Relaxed structures from a DFT study of interstitial O near the interface of monoclinic HfO2(001) on amorphous SiO2

They can include metastable forms and reference structures, such as a clean host or a free molecule. Learned potentials proposed many of the starting structures, and made any amorphous part.

A periodic cell (Hf50O179Si39), relaxed in r2SCAN:
268
Lattice="11.4649 0 0 0.1224 11.5557 0 0 0 26.6217" pbc="T T T"
O 0.484 4.066 0.044
O 10.729 1.67 0.068
O 2.873 8.641 0.084
O 7.907 8.862 0.112
O 1.166 6.747 0.187
O 3.576 11.259 0.181
O 2.607 2.168 0.292
O 6.165 4.204 0.272
O 9.674 5.342 0.461
O 0.59 9.311 0.55
O 7.497 0.31 0.584
Hf 5.719 11.427 0.699
O 5.429 7.039 0.78
Hf 3.518 6.777 0.942
Hf 9.995 9.061 1
Hf 7.791 4.526 1.188
Hf 0.843 2.259 1.28
Hf 9.171 0.821 1.367
Hf 4.794 3.225 1.383
Hf 0.126 5.601 1.544
Hf 2.42 10.087 1.572
O 8.374 2.729 1.75
O 3.604 4.874 1.721
Hf 6.815 8.007 1.674
O 1.238 0.322 1.825
O 5.873 9.762 1.907
O 10.622 7.363 1.986
O 5.499 1.462 2.366
O 7.753 6.176 2.432
O 10.146 10.722 2.382
O 0.905 3.82 2.55
O 3.3 8.364 2.573
O 8.618 8.692 2.727
O 10.821 1.758 2.757
O 6.31 4.017 2.789
O 1.7 6.284 2.795
O 3.854 10.962 2.835
O 8.155 0.579 3.249
O 3.482 2.819 3.152
O 10.31 5.124 3.201
O 1.244 9.733 3.29
O 5.907 7.592 3.506
Hf 0.227 0.012 3.665
Hf 7.153 2.294 3.677
Hf 2.62 4.621 3.683
Hf 9.5 6.982 3.702
Hf 4.847 9.362 3.767
Hf 3.973 1.064 4.03
Hf 1.781 7.935 4.13
Hf 8.67 10.328 4.091
Hf 10.854 3.375 4.151
Hf 6.326 5.697 4.162
O 1.944 0.786 4.435
O 8.855 3.046 4.498
O 4.33 5.378 4.458
O 6.665 10.048 4.464
O 11.233 7.554 4.559
O 5.874 1.333 5.026
O 10.547 10.558 5.043
O 1.311 3.644 5.093
O 8.224 5.937 5.102
O 3.655 8.253 5.163
O 11.155 1.481 5.347
O 6.603 3.794 5.375
O 2.072 6.081 5.407
O 8.954 8.395 5.373
O 4.389 10.732 5.375
O 3.599 2.078 5.887
O 1.368 8.972 5.926
O 8.284 11.328 5.915
O 10.497 4.399 5.953
O 5.96 6.593 6.044
Hf 1.594 1.744 6.292
Hf 8.479 4.063 6.345
Hf 10.854 8.623 6.341
Hf 6.289 10.966 6.308
Hf 3.932 6.36 6.376
Hf 9.911 0.425 6.71
Hf 5.323 2.76 6.713
Hf 0.777 5.07 6.784
Hf 7.705 7.352 6.783
Hf 3.111 9.657 6.751
O 8.975 2.247 7.131
O 4.373 4.541 7.141
O 6.722 9.129 7.103
O 2.149 11.455 7.051
O 11.32 6.861 7.234
O 10.884 10.281 7.641
O 6.211 1.057 7.655
O 1.655 3.361 7.71
O 8.577 5.658 7.762
O 4.008 7.955 7.767
O 4.788 10.519 7.947
O 0.103 1.294 7.956
O 7.016 3.632 7.992
O 2.446 5.921 8.041
O 9.353 8.196 8.035
O 8.821 0.082 8.515
O 4.273 2.432 8.535
O 2.011 9.302 8.514
O 11.154 4.709 8.62
O 6.667 7.035 8.681
Hf 7.912 1.877 8.904
Hf 1.089 11.116 8.883
Hf 3.321 4.212 8.978
Hf 5.668 8.808 8.95
Hf 10.231 6.516 9.072
Hf 4.701 0.601 9.289
Hf 0.161 2.898 9.375
Hf 7.1 5.209 9.435
Hf 9.38 9.835 9.358
Hf 2.494 7.556 9.46
O 2.707 0.249 9.677
O 7.394 9.531 9.731
O 9.637 2.437 9.869
O 5.094 4.891 9.864
O 0.529 7.102 9.924
O 11.259 10.127 10.204
O 6.59 0.839 10.251
O 2.024 3.175 10.305
O 8.964 5.375 10.395
O 4.43 7.733 10.396
O 7.33 3.292 10.535
O 5.137 10.229 10.522
O 0.46 0.992 10.551
O 2.829 5.601 10.642
O 9.689 7.913 10.735
O 4.316 1.619 11.076
O 2.109 8.84 11.115
O 8.967 10.957 11.136
O 11.252 3.869 11.263
Hf 2.311 1.207 11.537
O 6.715 6.116 11.523
Hf 9.212 3.624 11.591
Hf 4.708 5.917 11.637
Hf 7.058 10.457 11.609
Hf 0.111 8.246 11.718
Hf 6.13 2.192 11.797
Hf 10.751 11.534 11.835
Hf 3.853 9.466 11.908
Hf 1.552 4.59 12.041
Hf 8.41 7.027 12.388
O 7.529 8.759 12.382
O 3.026 11.143 12.363
O 5.006 3.85 12.493
O 1.461 6.873 12.576
O 10.999 9.832 12.713
O 9.639 1.655 12.797
O 7.209 0.665 12.879
O 2.536 2.887 12.852
O 4.005 7.713 13.012
O 7.606 3.07 13.052
O 9.349 4.938 13.087
O 5.457 10.499 13.094
O 0.695 0.657 13.151
O 10.482 7.07 13.19
O 3.286 5.391 13.28
Si 3.995 3.095 13.549
O 4.774 1.588 13.614
Si 8.249 1.702 13.649
Si 2.712 6.883 13.599
O 0.473 4.779 13.669
Si 10.58 5.576 13.949
Si 5.026 0.037 14.25
O 1.592 9.821 14.27
O 8.063 6.922 14.366
Si 0.829 11.29 14.471
O 3.882 3.517 15.059
O 2.286 7.4 15.077
O 3.923 11.023 15.095
O 10.781 11.035 15.053
O 8.203 1.67 15.273
O 6.14 0.234 15.391
O 10.372 5.359 15.545
Si 1.589 8.794 15.542
O 8.934 9.131 15.523
O 1.52 0.413 15.72
Si 8.219 7.676 15.767
O 11.5 8.642 15.944
Si 10.328 9.781 15.992
Si 6.89 1.378 16.235
Si 2.894 11.116 16.322
O 5.997 2.733 16.424
O 6.762 7.848 16.427
Si 4.606 3.58 16.489
O 2.421 9.594 16.696
O 4.788 5.155 16.782
O 9.052 6.936 16.978
Si 10.248 5.856 17.078
O 3.531 2.968 17.516
O 0.179 6.535 17.535
O 10.199 10.324 17.492
O 3.409 0.317 17.586
O 7.204 0.778 17.701
O 4.566 7.701 17.669
Si 6.076 8.312 17.797
Si 4.207 6.136 17.94
O 6.306 9.901 17.874
O 2.63 5.953 18.135
O 9.982 4.72 18.248
Si 3.068 1.696 18.381
O 1.488 1.724 18.685
Si 7.021 11.083 18.719
Si 1.207 6.356 18.762
Si 10.049 10.585 19.065
O 6.649 7.698 19.201
O 4.987 5.653 19.27
O 10.727 0.379 19.428
O 8.454 10.686 19.382
O 1.344 7.731 19.578
O 3.961 1.746 19.709
Si 10.686 4.401 19.712
O 0.632 5.202 19.737
Si 0.366 1.48 19.835
O 10.741 9.378 19.903
O 5.933 11.399 19.868
O 10.996 2.846 19.981
Si 6.141 6.436 20.079
O 7.384 5.466 20.365
O 1.803 10.14 20.412
Si 0.731 8.915 20.463
Si 4.801 0.788 20.695
O 9.781 4.863 20.977
O 1.169 1.013 21.186
O 5.811 1.702 21.55
O 5.449 6.827 21.505
O 3.78 11.536 21.546
Si 8.312 5.003 21.608
Si 2.172 11.24 21.56
O 5.199 4.195 21.98
O 0.574 8.446 22.012
O 7.721 3.578 22.174
Si 6.214 3 22.399
Si 4.992 5.692 22.569
O 8.24 6.161 22.767
O 1.674 10.595 22.979
O 3.492 5.819 23.088
Si 0.723 9.309 23.373
O 6.001 2.506 23.935
O 5.927 5.809 23.891
O 10.719 9.744 23.876
Si 7.31 6.594 24.039
O 10.177 0.643 24.309
O 7.042 8.165 24.269
O 10.4 4.451 24.379
O 1.579 4.88 24.378
O 0.512 2.526 24.512
Si 3.144 5.182 24.546
O 10.593 5.909 24.549
O 8.246 10.397 24.461
O 3.574 1.254 24.571
O 1.316 8.428 24.593
Si 9.782 10.714 24.749
Si 4.723 2.39 24.901
O 3.949 3.802 24.876
Si 0.406 4.048 25.025
Si 11.356 1.233 25.213
Si 7.242 9.422 25.291
O 8.033 6.075 25.414
O 1.218 0.335 25.553
O 3.485 6.186 25.712
O 5.934 10.237 25.717
Si 9.596 6.334 25.782
Si 2.74 0.851 25.909
O 10.102 7.82 26.001
Si 1.367 8.239 26.19
O 5.175 1.873 26.396
O 9.966 10.731 26.371

A periodic cell (Hf50O179Si39), relaxed in r2SCAN:
268
Lattice="11.4649 0 0 0.1224 11.5557 0 0 0 26.6217" pbc="T T T"
O 10.498 1.827 0.085
O 2.874 8.632 0.061
O 7.914 8.856 0.11
O 3.433 11.342 0.07
O 1.129 6.77 0.192
O 6.178 4.158 0.342
O 2.808 2.331 0.483
O 0.584 9.339 0.499
O 9.599 5.332 0.573
O 7.455 0.198 0.683
O 5.388 7.041 0.721
Hf 5.667 11.39 0.739
Hf 3.485 6.762 0.954
Hf 9.978 9.036 0.984
Hf 0.789 2.249 1.177
Hf 7.767 4.479 1.293
Hf 9.129 0.785 1.407
Hf 4.74 3.188 1.393
Hf 2.404 10.11 1.525
Hf 0.117 5.605 1.55
Hf 6.797 7.954 1.651
O 1.2 0.342 1.756
O 8.315 2.667 1.821
O 3.651 4.898 1.783
O 5.858 9.696 1.901
O 10.631 7.376 2.006
O 5.485 1.452 2.389
O 10.139 10.693 2.397
O 0.913 3.799 2.481
O 7.731 6.171 2.481
O 3.276 8.37 2.553
O 10.83 1.764 2.719
O 8.598 8.672 2.716
O 3.883 10.979 2.739
O 1.697 6.284 2.78
O 6.303 4.011 2.854
O 3.53 2.842 3.221
O 10.328 5.127 3.224
O 8.165 0.561 3.309
O 1.253 9.755 3.257
O 5.864 7.563 3.482
Hf 0.213 0.017 3.644
Hf 7.147 2.283 3.71
Hf 2.623 4.62 3.682
Hf 9.488 6.98 3.71
Hf 4.835 9.342 3.739
Hf 3.975 1.052 4.029
Hf 10.859 3.363 4.135
Hf 1.769 7.943 4.114
Hf 8.665 10.296 4.1
Hf 6.312 5.688 4.187
O 1.942 0.779 4.403
O 8.86 3.049 4.504
O 4.318 5.371 4.491
O 6.65 10.025 4.458
O 11.227 7.561 4.556
O 5.865 1.307 5.047
O 10.55 10.554 5.039
O 1.306 3.632 5.071
O 8.22 5.931 5.123
O 3.642 8.242 5.15
O 11.148 1.47 5.325
O 4.365 10.721 5.337
O 6.606 3.773 5.403
O 2.055 6.079 5.4
O 8.95 8.386 5.373
O 3.594 2.049 5.902
O 1.362 8.976 5.909
O 8.278 11.286 5.936
O 10.501 4.382 5.955
O 5.951 6.594 6.059
Hf 1.589 1.736 6.277
Hf 10.853 8.619 6.34
Hf 6.275 10.955 6.298
Hf 8.484 4.054 6.354
Hf 3.918 6.353 6.377
Hf 9.905 0.414 6.704
Hf 5.316 2.746 6.724
Hf 3.105 9.651 6.738
Hf 0.771 5.064 6.778
Hf 7.701 7.342 6.794
O 2.137 11.445 7.035
O 8.968 2.232 7.128
O 4.369 4.533 7.146
O 6.713 9.117 7.101
O 11.316 6.856 7.231
O 10.881 10.274 7.639
O 6.21 1.043 7.662
O 1.651 3.353 7.697
O 8.577 5.649 7.776
O 4.002 7.954 7.764
O 0.099 1.29 7.943
O 4.778 10.516 7.928
O 7.019 3.623 8.005
O 2.442 5.917 8.038
O 9.35 8.19 8.034
O 8.831 0.08 8.522
O 4.274 2.427 8.544
O 2.001 9.295 8.502
O 11.153 4.706 8.62
O 6.666 7.029 8.69
Hf 7.912 1.869 8.908
Hf 5.664 8.802 8.943
Hf 1.085 11.111 8.873
Hf 3.32 4.208 8.977
Hf 10.23 6.511 9.072
Hf 4.704 0.592 9.287
Hf 0.159 2.892 9.368
Hf 7.1 5.201 9.444
Hf 9.379 9.83 9.355
Hf 2.493 7.554 9.454
O 2.705 0.244 9.665
O 7.391 9.531 9.726
O 9.636 2.438 9.869
O 5.093 4.885 9.868
O 0.528 7.098 9.92
O 11.259 10.122 10.2
O 6.591 0.833 10.255
O 2.021 3.17 10.296
O 8.965 5.377 10.41
O 4.428 7.728 10.394
O 0.457 0.986 10.539
O 7.333 3.287 10.543
O 5.134 10.226 10.512
O 2.827 5.596 10.64
O 9.688 7.912 10.733
O 4.316 1.611 11.073
O 2.109 8.838 11.107
O 8.967 10.95 11.138
O 11.253 3.864 11.262
Hf 2.31 1.202 11.525
O 6.713 6.109 11.532
Hf 9.215 3.62 11.598
Hf 4.706 5.913 11.639
Hf 7.058 10.451 11.605
Hf 0.114 8.245 11.712
Hf 6.13 2.187 11.799
Hf 10.751 11.53 11.83
Hf 3.853 9.461 11.903
Hf 1.551 4.587 12.037
Hf 8.416 7.022 12.384
O 7.526 8.751 12.375
O 3.026 11.139 12.355
O 5.003 3.845 12.497
O 1.463 6.873 12.572
O 11.004 9.83 12.71
O 9.639 1.65 12.797
O 2.533 2.881 12.839
O 7.21 0.659 12.882
O 4.003 7.712 13.013
O 0.7 0.661 13.137
O 7.606 3.065 13.056
O 9.354 4.928 13.103
O 5.458 10.494 13.09
O 10.489 7.063 13.178
O 3.285 5.391 13.283
Si 3.989 3.083 13.544
O 4.774 1.58 13.608
Si 2.71 6.883 13.6
Si 8.249 1.696 13.651
O 0.48 4.776 13.668
Si 10.589 5.577 13.952
Si 5.029 0.032 14.245
O 1.593 9.828 14.268
O 8.096 6.936 14.37
Si 0.834 11.3 14.461
O 10.784 11.054 15.04
O 3.852 3.486 15.057
O 2.278 7.407 15.075
O 3.925 11.017 15.09
O 8.203 1.666 15.275
O 6.137 0.235 15.392
Si 1.587 8.804 15.541
O 8.934 9.16 15.538
O 10.405 5.382 15.554
O 1.526 0.424 15.71
Si 8.245 7.689 15.77
O 11.497 8.666 15.948
Si 10.331 9.812 15.994
Si 6.884 1.383 16.232
Si 2.896 11.124 16.315
O 5.992 2.741 16.408
O 6.786 7.83 16.431
Si 4.597 3.583 16.474
O 4.77 5.167 16.727
O 2.419 9.604 16.695
O 9.093 6.967 16.983
Si 10.289 5.888 17.085
O 3.541 2.987 17.53
O 0.221 6.567 17.542
O 10.215 10.38 17.487
O 3.412 0.333 17.574
O 7.19 0.794 17.706
O 4.592 7.707 17.67
Si 6.104 8.313 17.796
Si 4.239 6.137 17.917
O 6.343 9.9 17.858
O 2.668 5.977 18.162
O 10.023 4.759 18.263
Si 3.079 1.707 18.381
O 1.501 1.736 18.698
Si 7.028 11.089 18.716
Si 1.245 6.394 18.775
Si 10.064 10.626 19.063
O 5.066 5.615 19.207
O 6.67 7.705 19.207
O 8.468 10.715 19.382
O 10.733 0.42 19.451
O 1.376 7.772 19.59
O 3.976 1.743 19.706
Si 10.728 4.442 19.725
O 0.675 5.239 19.751
Si 0.383 1.512 19.855
O 10.77 9.417 19.885
O 5.92 11.366 19.86
O 11.026 2.886 19.999
Si 6.166 6.426 20.06
O 7.421 5.487 20.391
O 1.832 10.18 20.445
Si 0.752 8.959 20.465
Si 4.827 0.795 20.69
O 9.835 4.925 20.992
O 1.183 1.048 21.21
O 5.891 1.714 21.475
O 5.413 6.793 21.46
O 3.681 0.029 21.585
Si 8.365 5.04 21.625
Si 2.194 11.282 21.594
O 5.292 4.161 22.041
O 0.566 8.502 22.015
O 7.817 3.589 22.172
Si 6.328 2.96 22.384
Si 5.038 5.676 22.568
O 8.291 6.192 22.791
O 1.681 10.642 23.02
O 3.559 5.739 23.155
Si 0.727 9.344 23.385
O 6.192 2.34 23.889
O 5.964 5.892 23.872
O 10.733 9.771 23.924
O 1.194 5.069 23.965
Si 7.346 6.659 24.045
O 7.08 8.233 24.237
O 10.157 0.663 24.305
O 2.127 3.936 24.3
O 11.111 2.98 24.37
O 8.255 10.454 24.512
O 3.618 1.449 24.591
Si 3.373 4.989 24.59
O 1.323 8.427 24.574
O 10.385 5.447 24.736
Si 9.8 10.748 24.792
Si 4.963 2.35 24.92
O 4.468 3.871 24.994
Si 0.108 4.397 24.984
Si 11.084 1.611 25.177
Si 7.246 9.455 25.306
O 7.984 6.143 25.454
O 1.149 1.135 25.625
O 5.912 10.23 25.735
O 3.312 6.022 25.767
Si 9.555 6.258 25.835
Si 2.784 1.126 25.947
O 10.114 7.735 26.015
Si 1.362 8.241 26.171
O 5.303 1.779 26.409
O 9.973 10.761 26.411
O 0.481 4.144 26.57

A periodic cell (Hf50O179Si39), relaxed in r2SCAN:
268
Lattice="11.4649 0 0 0.1224 11.5557 0 0 0 26.6217" pbc="T T T"
O 10.512 1.838 0.125
O 0.558 4.099 0.051
O 2.897 8.656 0.061
O 7.939 8.865 0.092
O 3.445 11.352 0.083
O 1.197 6.779 0.238
O 6.216 4.169 0.348
O 9.649 5.295 0.416
O 2.831 2.329 0.521
O 0.594 9.329 0.513
O 7.465 0.203 0.692
O 5.414 7.055 0.698
Hf 5.675 11.403 0.753
Hf 3.513 6.772 0.935
Hf 9.993 9.031 0.972
Hf 0.81 2.234 1.231
Hf 7.822 4.478 1.267
Hf 9.141 0.779 1.421
Hf 4.767 3.203 1.406
Hf 2.42 10.106 1.534
Hf 0.128 5.598 1.552
Hf 6.816 7.961 1.636
O 1.21 0.321 1.773
O 8.334 2.667 1.832
O 3.656 4.911 1.778
O 5.873 9.699 1.902
O 10.614 7.35 1.98
O 5.496 1.454 2.397
O 7.758 6.17 2.441
O 10.149 10.679 2.402
O 0.917 3.785 2.537
O 3.286 8.355 2.554
O 10.838 1.746 2.746
O 8.61 8.669 2.713
O 3.898 10.973 2.746
O 1.674 6.267 2.811
O 6.324 4.013 2.85
O 3.551 2.851 3.233
O 10.297 5.101 3.178
O 8.172 0.556 3.317
O 1.268 9.744 3.268
O 5.883 7.556 3.468
Hf 0.224 0.001 3.66
Hf 7.158 2.284 3.713
Hf 2.626 4.619 3.697
Hf 9.49 6.971 3.699
Hf 4.848 9.334 3.739
Hf 3.985 1.052 4.036
Hf 10.866 3.36 4.147
Hf 1.778 7.932 4.119
Hf 8.672 10.289 4.103
Hf 6.319 5.683 4.176
O 1.95 0.782 4.406
O 8.869 3.038 4.516
O 4.328 5.373 4.493
O 11.227 7.554 4.547
O 6.658 10.016 4.462
O 10.556 10.547 5.046
O 5.874 1.304 5.051
O 1.314 3.632 5.096
O 8.223 5.926 5.107
O 3.653 8.238 5.152
O 11.157 1.467 5.338
O 4.373 10.716 5.339
O 6.612 3.771 5.404
O 2.066 6.076 5.413
O 8.953 8.381 5.371
O 3.601 2.043 5.909
O 10.504 4.399 5.946
O 1.366 8.964 5.913
O 8.283 11.283 5.94
O 5.959 6.592 6.052
Hf 1.596 1.734 6.287
Hf 10.855 8.614 6.339
Hf 6.28 10.953 6.301
Hf 8.488 4.053 6.355
Hf 3.929 6.35 6.382
Hf 9.908 0.412 6.71
Hf 5.323 2.744 6.728
Hf 3.109 9.646 6.739
Hf 0.779 5.061 6.786
Hf 7.703 7.342 6.79
O 2.137 11.438 7.035
O 8.977 2.235 7.137
O 6.716 9.115 7.104
O 4.374 4.531 7.151
O 11.32 6.854 7.234
O 10.883 10.269 7.641
O 6.214 1.04 7.666
O 1.654 3.349 7.708
O 8.578 5.65 7.771
O 4.005 7.951 7.767
O 0.103 1.286 7.95
O 4.78 10.514 7.931
O 7.021 3.621 8.008
O 2.446 5.912 8.046
O 9.352 8.188 8.034
O 8.833 0.079 8.525
O 4.278 2.426 8.547
O 2.006 9.291 8.505
O 11.149 4.701 8.619
O 6.665 7.027 8.689
Hf 7.914 1.868 8.913
Hf 5.665 8.8 8.946
Hf 1.087 11.105 8.876
Hf 3.322 4.204 8.984
Hf 10.229 6.51 9.072
Hf 4.704 0.591 9.288
Hf 0.158 2.889 9.373
Hf 7.098 5.2 9.446
Hf 9.378 9.826 9.358
Hf 2.493 7.551 9.458
O 2.705 0.244 9.665
O 7.389 9.531 9.728
O 9.636 2.433 9.879
O 5.093 4.883 9.875
O 0.527 7.094 9.924
O 11.258 10.12 10.203
O 6.59 0.833 10.259
O 2.018 3.17 10.3
O 8.963 5.376 10.408
O 4.428 7.727 10.398
O 0.456 0.984 10.542
O 7.332 3.287 10.546
O 5.133 10.226 10.516
O 2.827 5.595 10.648
O 9.686 7.913 10.732
O 4.313 1.613 11.072
O 2.107 8.836 11.11
O 8.963 10.95 11.139
O 11.249 3.866 11.265
Hf 2.308 1.2 11.525
O 6.71 6.108 11.534
Hf 9.211 3.621 11.603
Hf 4.703 5.912 11.647
Hf 7.055 10.454 11.608
Hf 0.111 8.247 11.714
Hf 6.126 2.188 11.801
Hf 10.746 11.532 11.831
Hf 3.851 9.459 11.905
Hf 1.546 4.589 12.042
Hf 8.411 7.024 12.384
O 7.522 8.753 12.374
O 3.021 11.137 12.355
O 4.997 3.845 12.504
O 1.458 6.875 12.578
O 10.999 9.832 12.71
O 9.632 1.652 12.804
O 2.525 2.88 12.837
O 7.205 0.66 12.885
O 4 7.71 13.017
O 0.692 0.664 13.139
O 7.6 3.067 13.059
O 9.348 4.932 13.106
O 5.451 10.492 13.097
O 10.482 7.068 13.178
O 3.279 5.39 13.294
Si 3.979 3.078 13.543
O 4.768 1.578 13.602
Si 2.706 6.885 13.607
Si 8.242 1.699 13.656
O 0.472 4.779 13.672
Si 10.583 5.583 13.954
Si 5.017 0.034 14.248
O 1.584 9.836 14.272
O 8.079 6.942 14.367
Si 0.82 11.305 14.464
O 10.768 11.056 15.04
O 3.823 3.457 15.061
O 2.274 7.417 15.08
O 3.91 11.031 15.095
O 8.188 1.675 15.281
O 6.124 0.242 15.395
Si 1.579 8.813 15.544
O 8.922 9.159 15.548
O 10.398 5.398 15.557
O 1.506 0.433 15.714
Si 8.217 7.694 15.769
O 11.488 8.671 15.947
Si 10.32 9.815 15.998
Si 6.867 1.393 16.236
Si 2.879 11.139 16.319
O 5.974 2.752 16.412
O 6.753 7.848 16.415
Si 4.574 3.591 16.47
O 4.723 5.184 16.686
O 2.406 9.617 16.7
O 9.042 6.955 16.984
Si 10.254 5.894 17.088
O 3.527 3.01 17.543
O 10.21 10.384 17.492
O 3.389 0.354 17.577
O 0.162 6.605 17.567
O 4.555 7.716 17.648
O 7.17 0.798 17.707
Si 6.071 8.312 17.788
Si 4.186 6.147 17.88
O 6.324 9.897 17.872
O 2.613 5.999 18.123
O 10.001 4.75 18.253
Si 3.059 1.727 18.388
O 1.482 1.764 18.708
Si 7.011 11.092 18.719
Si 1.207 6.414 18.777
Si 10.053 10.639 19.066
O 4.996 5.598 19.168
O 6.622 7.677 19.192
O 8.454 10.723 19.38
O 10.717 0.437 19.452
O 1.361 7.783 19.606
O 3.961 1.757 19.71
Si 10.695 4.457 19.725
O 0.642 5.254 19.752
Si 0.362 1.532 19.863
O 10.758 9.435 19.898
O 5.906 11.378 19.862
O 11.001 2.904 20.021
Si 6.099 6.393 20.03
O 7.343 5.431 20.341
O 1.819 10.196 20.45
Si 0.74 8.975 20.478
Si 4.815 0.809 20.691
O 9.78 4.964 20.968
O 1.167 1.065 21.215
O 5.329 6.767 21.421
O 5.876 1.725 21.479
O 3.669 0.045 21.587
Si 8.3 5.045 21.587
Si 2.183 11.3 21.596
O 0.561 8.523 22.029
O 5.301 4.171 22.081
O 7.814 3.583 22.163
Si 6.328 2.959 22.397
Si 4.966 5.683 22.564
O 8.131 6.226 22.709
O 1.683 10.664 23.026
O 3.466 5.654 23.121
Si 0.731 9.367 23.398
O 6.205 2.329 23.899
O 5.839 6.019 23.881
O 10.742 9.814 23.932
Si 7.267 6.711 24.008
O 7.082 8.293 24.212
O 10.161 0.716 24.328
O 11.148 3.044 24.447
O 10.127 5.583 24.359
O 0.12 5.699 24.44
O 2.058 4.044 24.518
O 8.264 10.503 24.522
O 3.627 1.467 24.611
Si 3.365 4.981 24.608
O 1.337 8.459 24.588
Si 9.81 10.79 24.801
Si 4.975 2.366 24.931
O 4.505 3.896 24.98
Si 0.581 4.243 25.041
Si 11.088 1.646 25.216
Si 7.257 9.491 25.302
O 7.949 6.172 25.394
O 1.16 1.163 25.652
O 3.365 6.087 25.725
Si 9.533 6.286 25.731
O 5.922 10.254 25.744
Si 2.799 1.141 25.97
O 10.155 7.724 25.992
Si 1.385 8.245 26.181
O 5.318 1.8 26.422
O 9.992 10.776 26.419
